Calculated properties

Within DFT-r2SCAN, a (001) thin film of NiAu (around 14 angstroms thick, outermost gold swapped out for silver) is found to have an electronic DOS in a window of about ±0.2 eV centered on the Fermi energy of 0.744 states/eV per atom, a spin polarisation of the electronic states near the Fermi level of -54.95 % and a maximum atom-resolved spin moment of 0.717 Bohr magnetons.
Within HSE12s, a (001) thin film of CoNi2Al2 (slab thickness of about 7 Å, surface indexed in the ordered cell) is found to have an electronic DOS in a window of about ±0.2 eV centered on the Fermi energy of 0.423 states/eV per atom.
Within rMS-RPBEl, the tetragonal ordered SrMg0.5Zn0.5 (110) surface [#123] (11.0 Å slab) (remark: doubtful) is found to have an electronic DOS in a window of about ±0.2 eV centered on the Fermi energy of 0.972 states/eV per atom.
Within DFT-HSE06, the monoclinic Co2Pt2NiAl (010) surface [#12] (7.4 Å slab) is found to have an electronic DOS in a window of about ±0.2 eV centered on the Fermi energy of 0.294 states/eV per atom, a spin polarisation of the electronic states near the Fermi level of -18.02 % and a maximum atom-resolved spin moment of 2.083 Bohr magnetons.